{"formula": "F6NaV2", "sg": "P4_2nm", "xc": "r²SCAN+U", "calculated smallest valence-to-conduction band separation at the same k-point [eV]": 0.22}
{"formula": "BeNbPt", "sg": "Pnma", "xc": "DFT-r2SCAN", "density [g/cc]": 12.09, "decomposition energy (negative if stable) [meV atom⁻¹]": -22, "cohesive energy Ec [eV atom⁻¹]": 5.97, "N(EF) [per eV per atom]": 0.62}
{"formula": "Ba2IO6Rb", "sg": "P2_1/m", "xc": "DFT-PBE", "calculated smallest valence-to-conduction band separation at the same k-point [eV]": 2.66}
{"formula": "BeSiYb", "sg": "P6_3/mmc", "xc": "DFT-PBE", "density [g/cc]": 6.61, "decomposition energy (negative if stable) [meV atom⁻¹]": 1, "cohesive energy Ec [eV atom⁻¹]": 3.78, "N(EF) [per eV per atom]": 1.06}